Computed values

compound  space group  case  functional  remark  result
SnS-structured monolayer GeS  -  at +1% biaxial strain, relaxed from a polar start  HSE06 on r²SCAN+rVV10 geometries  not checked against measurements  valence band maximum relative to the vacuum above (at Γ) -5.578 eV; conduction band minimum relative to the vacuum above (at 0.77 of the way from Γ to Y) -3.112 eV
the aqueous conversion of [MoO2Cl2(OH)]²⁻ (trigonal bipyramidal, doublet) to [MoOCl2(OH)3]²⁻ (octahedral, doublet)  -  balanced by liquid water  LC-ωPBE-D3(BJ)/SMD//B3LYP-D4 with no outer waters  not checked against measurements  standard Gibbs energy change at 25 °C 9.5 kJ/mol
Ag at the Σ11 (113)[1-10] symmetric tilt grain boundary in fcc Cu  -  one solute atom per 0.85 nm²  r2SCAN  not checked against measurements  free-surface segregation energy from a substitutional site in bulk Cu (negative if bound) (solute at its most stable site on either fracture surface) -0.76 eV
clean Si(111)-2×2 adatom surface  -  reaction GaCl3(g) → GaCl2* + Cl* (dissociative adsorption; GaCl2 goes to the Si rest atom and Cl to the Si adatom) at an adatom and the nearest rest atom (bare Si and bare Si), 1.54 nm² cell  rev-vdW-DF2//r²SCAN+rVV10  not checked against measurements  adsorption energy before reaction (negative if bound) -2.09 eV; reaction energy (from the separated reactants to the product) -2.37 eV
bare (0001)-oriented ruthenium surface  -  Cl atom (bonded to 3 Ru of the surface; one of 2 alike) of reacted SOCl2 (split into OS (on Ru) and 2 × Cl (on Ru)), coverage 0.99 per nm²  r²SCAN on r²SCAN+rVV10 geometries  other products may be lower  Bader charge of Cl (ground state) -0.46 e; Bader charge of Cl (with the core hole, counting its charge) -0.02 e; adsorbate's gain of Bader electrons with the core hole (which overstates the charge transfer) 0.62
oxygen vacancy (V_O) in amorphous InGaZnO4 quenched at 3 K/ps  -  168-atom sample no. 4  r2SCAN  a learned potential made the glass; not checked against measurements  long-range migration barrier from the deepest site (charge +2) 2.24 eV
2H-AlN  -  Ga(Al)-H(i) pair, charge +1, Cs symmetry, local vibrational mode: the only one, mainly a stretch of N-H  PBEsol at r²SCAN's lattice  the structure may be metastable in r2SCAN  harmonic wavenumber 3474 cm-1
clean TiN(100) surface  -  reaction BuSH → SBu* + H* (by S-H scission, on the surface's metal atoms; BuSH = butanethiol), 1.16 nm² cell, gas at 10 Pa  transition-state theory on r²SCAN+rVV10  this method missed its lab check on sticking probabilities; a structure isn't fully relaxed  Arrhenius activation energy of the reaction from the adsorbed state (250 °C) 0.54 eV; log10 of the prefactor of the reaction from the adsorbed state in s⁻¹ (250 °C) 13.4; log10 of the rate constant of the reaction from the adsorbed state in s⁻¹ (250 °C) 8.2; log10 of the reverse rate constant in s⁻¹ (250 °C) 4.2; log10 of the reaction probability per collision (250 °C) -0.4
amorphous TiO2 with 4.1 OH/nm²  -  reaction [C5H5N]H* + Hf(NMe2)4 → [C5H5N]Hf(NMe2)3* + HNMe2 (Hf(NMe2)4 = tetrakis(dimethylamido)hafnium) at a full inhibitor layer of pyridine (bound by pyridine + H* → C5H6N*; 1.4 per nm²), less one molecule per cell,, 1.46 nm² cell, gas at 10 Pa  transition-state theory on HSE06-D3(BJ)//r²SCAN+rVV10  not checked against measurements; a higher saddle may lie on the way; a product has no bond to the surface, and might desorb; from a constrained structure, not a true saddle; one patch of a glass that a learned potential made; with estimated vibrations  log10 of the net rate per site in s⁻¹, ignoring competing reactions (150 °C) -1.6; log10 of the net rate per site in s⁻¹, ignoring competing reactions (250 °C) 1.2; log10 of the net rate per site in s⁻¹, ignoring competing reactions (350 °C) 2.6
zincblende Si0.5Ge0.5  F-43m  Sn(Ge)-H(i) pair, an ordered alloy, charge -1, C3v symmetry, local vibrational mode: the 3rd highest of 4, mostly of atoms other than the defect's H, degenerate  r2SCAN  the cell may be too small  harmonic wavenumber 427 cm-1; harmonic wavenumber (64-site cell, one k-point) 425 cm-1; harmonic wavenumber (³⁰Si in place of ²⁸Si at a Si 1.61 Å from the defect's H) 420 cm-1
amorphous SiO2 with 4.1 OH/nm²  -  reaction O-H* + WF6 → O-WF5* + HF at a full inhibitor layer of (dimethylamino)trimethylsilane (bound by SiMe3(NMe2) + H* → SiC3H9* + C2H7N; 2.8 per nm²), 1.45 nm² cell, gas at 10 Pa  transition-state theory on HSE06-D3(BJ)//r²SCAN+rVV10  not checked against measurements; one patch of a glass that a learned potential made; the slab has a lower form; with estimated vibrations  log10 of the rate constant of the reaction from the adsorbed state in s⁻¹ (400 °C) -4.5
hexagonal close-packed Mg  -  -  RPBE  not checked against measurements  product ρλ of resistivity and mean free path (constant mean free path, along a) 10.0 ×10⁻¹⁶ Ω m²; product ρλ of resistivity and mean free path (constant mean free path, along c) 9.04 ×10⁻¹⁶ Ω m²; product ρλ of resistivity and mean free path (constant mean free path, averaged over directions) 9.68 ×10⁻¹⁶ Ω m²